Simulation summary

formula; symmetry; system; functional; result
Zn2SnSiO6; R3; +2.4% biaxial strain in the (0001) plane, other dimensions held; r²SCAN; "hole effective mass (harmonic mean over directions) 3.007 m_e; strain energy 17.59 meV per atom; average in-plane normal stress (+ tensile, − compressive) 10.86 GPa"
CdHgZn2S4; P3m1; -; r²SCAN; hole effective mass (harmonic mean over directions) 0.399 m_e
Bi2S3; -; 2D form, in-plane εxx = εyy = -2%; PBE0@PBE; E_vac − E_VBM 7.02 eV
tetragonal CsAgF3; I4/mcm; -3.6% biaxial strain in (100), no Poisson relaxation; GGA-PBE; "D(E) averaged from about 0.2 eV below to about 0.2 eV above EF 0.206 states/eV per atom; strain energy 17.98 meV per atom; average in-plane normal stress (+ tensile, − compressive) -4.419 GPa"
tetragonal CSi3; P-4m2; -; LDA; wavenumber of the lowest-lying optical phonon at the Brillouin zone centre (negative if imaginary) 191.6 cm^-1
monoclinic ordered Al0.5Ga1.5O3; Cm; +0.75% (001) biaxial strain; GGA-PBEsol; "distance from O to its farthest first-shell neighbor 2.079 Å; out-of-plane strain normal to (001) -0.458 %"
orthorhombic GaAl2P3; Cmc21; ordered Cmc21 structure with 44% unlike-atom pairs; GGA-PBE; energy difference ΔE with respect to the Cm ordered configuration -0.011 meV per atom
Mo3ReS5Se3; P3m1; +1.2% uniaxial strain along [11-20]; r2SCAN+D3(BJ); "a 3.217 Å; length of lattice vector c 24.99 Å; mass density 6.415 g/cm³; avg. NN distance rNN 2.436 Å; min. Re–1NN distance 2.365 Å; distance from Re to its farthest first-shell neighbor 2.541 Å"